glassy InGaZnO4, Zn atom (neighbours O at 1.89, 1.91, 1.99 and 2.14 Å; nearest metal Zn at 2.83 Å; 2.48 Å from the defect) at an O vacancy (charge +2; the missing O was bonded to 1 In and 2 Zn; nearest metals In at 2.2 Å, Zn at 2.4 Å, Zn at 2.5 Å, Ga at 2.7 Å and Ga at 2.8 Å) / LAK ΔSCF on r²SCAN geometries (remark: not checked against measurements; a learned potential made the glass; without the cell's charged background, about 0.2 eV higher per unit of positive charge) / E_B(Zn 2p) − ⟨E_B(Zn 2p, defect-free film)⟩: 0.33 eV
wurtzite ZnO [P63mc], Au on Zn's site, charge +1, atom: Zn with 3 O at 1.90 Å, 5.4 Å from the defect / HSE06 ΔSCF on r²SCAN geometries (remark: such values missed their lab check, which had only other elements) / Zn 2p BE shift vs. pristine crystal: 1.25 eV
amorphous In-Zn-O with In:Zn = 1:3, Zn atom (neighbours O at 1.97, 1.97 and 2.07 Å; H at 1.61 Å; nearest metal Zn at 2.63 Å; 1.61 Å from the defect) at interstitial H (charge -1; as H on metal; nearest metals Zn at 1.6 Å, Zn at 1.7 Å, In at 2.7 Å, Zn at 2.7 Å and In at 2.8 Å) / HSE06 ΔSCF on r²SCAN geometries (remark: not checked against measurements; a learned potential made the glass; usually not the lowest form at this charge; without the cell's charged background, about 0.2 eV higher per unit of positive charge) / E_B(Zn 2p) − ⟨E_B(Zn 2p, defect-free film)⟩: 0.33 eV
amorphous In-Ga-Zn oxide (In:Ga:Zn = 4:2:3), Zn atom (neighbours O at 1.91, 1.99, 2.00 and 2.03 Å; nearest metal Zn at 2.76 Å; 2.0 Å from the defect) at an O vacancy (charge +2; the missing O was bonded to 2 In, 1 Ga and 1 Zn; nearest metals Zn at 2.0 Å, In at 2.3 Å, In at 2.4 Å, Ga at 2.5 Å and Ga at 2.7 Å) / LAK ΔSCF on r²SCAN geometries (remark: not checked against measurements; a learned potential made the glass; without the cell's charged background, about 0.2 eV higher per unit of positive charge) / E_B(Zn 2p) − ⟨E_B(Zn 2p, defect-free film)⟩: 0.47 eV
amorphous Ga-Zn-O with Ga:Zn = 1:5, Zn atom (with a share of the trapped electrons; neighbours O at 1.99, 2.00 and 2.12 Å; nearest metal Zn at 2.46 Å; 1.77 Å from the defect) at an O vacancy holding one H (charge -1; as H on metal; the missing O was bonded to 4 Zn; nearest metals Zn at 1.4 Å, Zn at 1.6 Å, Zn at 1.8 Å, Zn at 2.2 Å and Zn at 3.6 Å) / r²SCAN ΔSCF (remark: not checked against measurements; a learned potential made the glass; metals trap two of the electrons, and in HSE06 such forms are almost never as stable as charge +1; without the cell's charged background, about 0.2 eV higher per unit of positive charge) / E_B(Zn 2p) − ⟨E_B(Zn 2p, defect-free film)⟩: 0.20 eV
amorphous In-Zn-O with In:Zn = 1:5, nearest metal to an H on metal at an O vacancy holding one H (charge +1) / r²SCAN ΔSCF (remark: not checked against measurements; a learned potential made the glass; without the cell's charged background, about 0.2 eV higher per unit of positive charge; some sites include a lasting rearrangement of the glass) / site-averaged Zn 2p CLS (5 Zn sites, site BE minus mean Zn BE in the defect-free film): 0.29 eV / Zn 2p XPS binding-energy shift from the element's average in the defect-free film (lowest of 5 sites occupied by Zn): 0.03 eV / Zn 2p chemical shift with respect to the average Zn 2p binding energy in the defect-free film, highest of 5 sites where that atom is zinc: 0.51 eV
a-In–Ga–Zn–O with cation ratio In:Ga:Zn = 1:3:2, Zn atom (neighbours O at 1.98, 2.00, 2.02 and 2.07 Å; nearest metal Ga at 3.03 Å), melt-quench model no. 3, without defects / HSE06 ΔSCF on r²SCAN geometries (remark: not checked against measurements; a learned potential made the glass) / E_B(Zn 2p) − ⟨E_B(Zn 2p, defect-free film)⟩: -0.22 eV
a-In–Ga–Zn–O with cation ratio In:Ga:Zn = 5:1:3, Zn atom (neighbours O at 1.93, 1.96, 1.99 and 2.00 Å; nearest metal Zn at 2.94 Å; 2.61 Å from the defect) at interstitial H (charge +1; as a hydroxyl; nearest metals Zn at 2.6 Å, In at 2.8 Å, Zn at 2.8 Å, In at 2.9 Å and Ga at 3.0 Å) / LAK ΔSCF on r²SCAN geometries (remark: not checked against measurements; a learned potential made the glass; includes a lasting rearrangement of the glass; without the cell's charged background, about 0.2 eV higher per unit of positive charge) / E_B(Zn 2p) − ⟨E_B(Zn 2p, defect-free film)⟩: 0.15 eV
a-In–Ga–Zn–O with cation ratio In:Ga:Zn = 2:2:1, Zn atom (neighbours O at 1.91, 1.95, 1.96 and 2.07 Å; nearest metal Zn at 2.96 Å), melt-quench model no. 8, without defects / r²SCAN ΔSCF (remark: not checked against measurements; a learned potential made the glass) / E_B(Zn 2p) − ⟨E_B(Zn 2p, defect-free film)⟩: 0.09 eV
a-In–Ga–Zn–O with cation ratio In:Ga:Zn = 1:1:2, metal with a share of the trapped electrons at an O vacancy (charge 0) / r²SCAN ΔSCF (remark: not checked against measurements; a learned potential made the glass; some sites may ionize in a larger cell; most sites include a lasting rearrangement of the glass) / site-averaged Zn 2p CLS (5 Zn sites, site BE minus mean Zn BE in the defect-free film): -0.12 eV / Zn 2p XPS binding-energy shift from the element's average in the defect-free film (lowest of 5 sites occupied by Zn): -0.42 eV / Zn 2p chemical shift with respect to the average Zn 2p binding energy in the defect-free film, highest of 5 sites where that atom is zinc: 0.28 eV / 1-sigma scatter of the Zn 2p core-electron binding energy shift (ΔCEBE) across 5 sites where the atom concerned is zinc: 0.32 eV
amorphous In-Ga-Zn oxide (In:Ga:Zn = 3:1:2), Zn atom (neighbours O at 1.95, 1.95, 1.98 and 2.10 Å; nearest metal Ga at 2.98 Å), defect-free, quenched sample 3 / LAK ΔSCF on r²SCAN geometries (remark: not checked against measurements; a learned potential made the glass) / E_B(Zn 2p) − ⟨E_B(Zn 2p, defect-free film)⟩: -0.07 eV
amorphous In-Ga-Zn oxide (In:Ga:Zn = 2:1:1), Zn atom (neighbours O at 1.98, 2.00, 2.11, 2.14 and 2.24 Å; nearest metal Ga at 2.85 Å; 2.56 Å from the defect) at interstitial H (charge +1; as a hydroxyl; nearest metals Ga at 2.4 Å, In at 2.5 Å, Zn at 2.6 Å, In at 2.6 Å and Zn at 3.0 Å) / r²SCAN ΔSCF (remark: not checked against measurements; a learned potential made the glass; without the cell's charged background, about 0.2 eV higher per unit of positive charge) / E_B(Zn 2p) − ⟨E_B(Zn 2p, defect-free film)⟩: 0.15 eV
a-In–Ga–Zn–O with cation ratio In:Ga:Zn = 4:1:1, Zn atom (with a share of the trapped electrons; neighbours O at 1.94, 1.98 and 2.02 Å; nearest metal In at 2.80 Å; 2.51 Å from the defect) at interstitial H (charge -1; as a hydroxyl; nearest metals In at 2.3 Å, Zn at 2.4 Å, In at 2.5 Å, Zn at 2.5 Å and In at 2.7 Å) / r²SCAN ΔSCF (remark: not checked against measurements; a learned potential made the glass; it may ionize in a larger cell; metals trap two of the electrons, and in HSE06 such forms are almost never as stable as charge +1; without the cell's charged background, about 0.2 eV higher per unit of positive charge) / E_B(Zn 2p) − ⟨E_B(Zn 2p, defect-free film)⟩: -0.40 eV
a-In–Ga–Zn–O with cation ratio In:Ga:Zn = 3:1:1, Zn atom (neighbours O at 1.92, 1.98 and 2.00 Å; H at 1.68 Å; nearest metal In at 2.79 Å; 1.68 Å from the defect) at interstitial H (charge -1; as H on metal; nearest metals Zn at 1.7 Å, In at 1.9 Å, Zn at 2.5 Å, Ga at 3.0 Å and In at 3.1 Å) / r²SCAN ΔSCF (remark: not checked against measurements; a learned potential made the glass; usually not the lowest form at this charge; without the cell's charged background, about 0.2 eV higher per unit of positive charge) / E_B(Zn 2p) − ⟨E_B(Zn 2p, defect-free film)⟩: 0.20 eV